| compound | system | theory | remark | initial-state energy relative to the isolated neutral dangling bond and gas-phase HCl [eV] |
|---|---|---|---|---|
| a Si dangling bond (backed by two O and one Si) near the interface of SiO2 on Si(111) | 1.4 Å into the amorphous SiO2 from interface 1, total charge 0, reaction: Si• + HCl → Si-Cl + H | r²SCAN+rVV10 | one path at one site in one model; the released atom ends up bonded, not free; the start was held apart, and is no minimum; the path dips below its start; not checked against measurements | 0.02 |